At the HSE06 on r2SCAN geometries level, an O atom (of a hydroxyl; neighbours Ga at 1.85 Å (which has 4 O), Zn at 1.93 Å (4 O); H at 1.014 Å; 1.01 Å from the defect) at interstitial H (charge -1; as a hydroxyl; nearest metals Ga at 2.3 Å, Zn at 2.5 Å, Ga at 2.7 Å, Ga at 2.8 Å and Zn at 3.0 Å) in amorphous InGaZnO4 of low density (4.75 g/cm³) (remark: such values missed their lab check; a learned potential made the glass; it may ionize in a larger cell; metals trap two of the electrons, and in HSE06 such forms are almost never as stable as charge +1; includes a lasting rearrangement of the glass) shows a quadrupole coupling C_Q of ¹⁷O of 6.11 MHz and a field-gradient asymmetry η of 0.31.